Relaxed structures from a DFT study of the Ta-terminated rock-salt TaN(111) / C11b MoSi2(110) junction

They can include metastable forms and reference structures, such as a clean host or a free molecule. Learned potentials proposed many of the starting structures, and made any amorphous part.

The stack (Mo15N28Si30Ta28), relaxed in r2SCAN under constraints:
101
Lattice="8.031 0 0 -4.0247 6.9497 0 0 0 34" pbc="T T F"
N 1.72 0.341 6.5
N 6.881 1.333 6.5
N 4.012 2.326 6.5
N 1.142 3.319 6.5
N -1.727 4.312 6.5
N 3.434 5.305 6.5
N 0.565 6.298 6.5
Ta 3.44 0.67 7.818
Ta 0.571 1.663 7.818
Ta 5.732 2.656 7.818
Ta 2.863 3.649 7.818
Ta -0.007 4.642 7.818
Ta -2.876 5.634 7.818
Ta 2.285 6.627 7.818
N 0 0.007 9.135
N 5.161 1 9.135
N 2.291 1.993 9.135
N -0.578 2.986 9.135
N 4.583 3.979 9.135
N 1.714 4.971 9.135
N -1.156 5.964 9.135
Ta 1.72 0.337 10.453
Ta 6.882 1.33 10.453
Ta 4.012 2.323 10.453
Ta 1.143 3.315 10.453
Ta -1.727 4.308 10.453
Ta 3.434 5.301 10.453
Ta 0.565 6.294 10.453
N 3.441 0.667 11.77
N 0.571 1.66 11.77
N 5.733 2.652 11.77
N 2.863 3.645 11.77
N -0.006 4.638 11.77
N -2.876 5.631 11.77
N 2.285 6.624 11.77
Ta 0 0.004 13.088
Ta 5.161 0.996 13.088
Ta 2.292 1.989 13.088
Ta -0.578 2.982 13.088
Ta 4.584 3.975 13.088
Ta 1.714 4.968 13.088
Ta -1.155 5.961 13.088
N 6.892 1.253 14.421
N 3.987 2.277 14.446
N 1.184 3.382 14.4
N -1.825 4.319 14.413
N 3.439 5.313 14.398
N 1.774 0.308 14.459
N 0.566 6.356 14.462
Ta 0.625 1.717 15.635
Ta -0.094 4.67 15.63
Ta 5.757 2.578 15.68
Ta 2.887 3.689 15.756
Ta -2.939 5.635 15.824
Ta 2.33 6.568 15.821
Ta 3.439 0.654 15.915
Si -0.559 2.961 17.871
Si 6.027 0.823 18.026
Si 2.052 2.916 18.04
Si -1.723 5.283 18.029
Si 3.442 5.27 18.002
Mo 0.814 0.61 18.094
Mo 4.72 3 18.114
Mo 0.829 5.342 18.089
Si 3.45 0.71 18.376
Si 1.42 1.812 20.313
Mo 6.803 1.827 20.282
Si 0.125 4.146 20.289
Si 5.467 4.143 20.288
Mo 2.772 4.161 20.309
Mo -1.242 6.431 20.347
Si 1.443 6.456 20.317
Si 4.119 6.465 20.293
Si 4.136 1.891 20.387
Si 3.445 0.648 22.576
Mo 0.778 0.671 22.561
Si 6.154 0.693 22.552
Si -0.571 2.969 22.557
Si 2.121 3.012 22.559
Mo 4.798 2.995 22.564
Si -1.9 5.313 22.582
Mo 0.771 5.306 22.56
Si 3.434 5.292 22.551
Si 1.435 1.811 24.805
Mo 6.801 1.831 24.805
Si 4.136 1.852 24.805
Mo 2.783 4.148 24.805
Si 5.448 4.127 24.805
Si 0.117 4.168 24.805
Si 1.429 6.444 24.805
Mo -1.236 6.464 24.805
Si 4.13 6.485 24.805
Mo 0.779 0.673 27.05
Si 3.445 0.653 27.05
Si 6.145 0.694 27.05
Si -0.574 2.969 27.05
Si 2.127 3.01 27.05
Mo 4.792 2.99 27.05
Si -1.892 5.327 27.05
Mo 0.773 5.306 27.05
Si 3.438 5.286 27.05

The stack (Mo15N28Si30Ta28), relaxed in r2SCAN under constraints:
101
Lattice="8.031 0 0 -4.0247 6.9497 0 0 0 34" pbc="T T F"
N 1.72 0.341 6.5
N 6.881 1.333 6.5
N 4.012 2.326 6.5
N 1.142 3.319 6.5
N -1.727 4.312 6.5
N 3.434 5.305 6.5
N 0.565 6.298 6.5
Ta 3.44 0.67 7.818
Ta 0.571 1.663 7.818
Ta 5.732 2.656 7.818
Ta 2.863 3.649 7.818
Ta -0.007 4.642 7.818
Ta -2.876 5.634 7.818
Ta 2.285 6.627 7.818
N 0 0.007 9.135
N 5.161 1 9.135
N 2.291 1.993 9.135
N -0.578 2.986 9.135
N 4.583 3.979 9.135
N 1.714 4.971 9.135
N -1.156 5.964 9.135
Ta 1.72 0.337 10.453
Ta 6.882 1.33 10.453
Ta 4.012 2.323 10.453
Ta 1.143 3.315 10.453
Ta -1.727 4.308 10.453
Ta 3.434 5.301 10.453
Ta 0.565 6.294 10.453
N 3.441 0.667 11.77
N 0.571 1.66 11.77
N 5.733 2.652 11.77
N 2.863 3.645 11.77
N -0.006 4.638 11.77
N -2.876 5.631 11.77
N 2.285 6.624 11.77
Ta 0 0.004 13.088
Ta 5.161 0.996 13.088
Ta 2.292 1.989 13.088
Ta -0.578 2.982 13.088
Ta 4.584 3.975 13.088
Ta 1.714 4.968 13.088
Ta -1.155 5.961 13.088
N 1.696 0.394 14.435
N 6.886 1.329 14.353
N 3.964 2.356 14.44
N 0.621 6.265 14.433
N 1.172 3.355 14.461
N -1.777 4.275 14.452
N 3.459 5.254 14.451
Ta 3.481 0.615 15.727
Ta 0.519 1.737 15.731
Ta 5.699 2.582 15.716
Ta 2.362 6.62 15.708
Ta -0.096 4.648 15.798
Ta -2.832 5.702 15.798
Ta 2.881 3.677 15.899
Si 6.866 1.349 17.924
Si 4.232 1.389 18.049
Si 0.267 3.511 18.043
Si -1.163 5.988 17.985
Si 4.014 5.958 18.043
Mo 1.579 1.307 18.133
Mo 5.498 3.698 18.116
Mo 1.444 5.924 18.123
Si 2.843 3.596 18.371
Mo 3.521 0.147 20.331
Si 0.835 0.166 20.303
Si 6.172 0.163 20.302
Mo -0.505 2.472 20.301
Si 4.873 2.497 20.325
Si -1.844 4.795 20.301
Si 0.826 4.798 20.332
Si 2.162 2.422 20.402
Mo 3.508 4.826 20.359
Mo 1.498 1.314 22.583
Si 4.175 1.296 22.571
Si 6.866 1.34 22.568
Si 0.143 3.615 22.567
Mo 5.517 3.639 22.577
Si 2.85 3.66 22.59
Si 4.171 5.944 22.592
Si -1.164 5.967 22.562
Mo 1.501 5.952 22.578
Si 6.179 0.141 24.819
Si 0.848 0.182 24.819
Mo 3.513 0.161 24.819
Mo -0.505 2.478 24.819
Si 2.16 2.457 24.819
Si 4.861 2.498 24.819
Si -1.858 4.774 24.819
Si 0.842 4.815 24.819
Mo 3.507 4.794 24.819
Mo 1.504 1.32 27.064
Si 4.169 1.299 27.064
Si 6.87 1.34 27.064
Si 0.151 3.616 27.064
Mo 5.517 3.636 27.064
Si 2.851 3.657 27.064
Si 4.163 5.932 27.064
Si -1.167 5.973 27.064
Mo 1.498 5.953 27.064
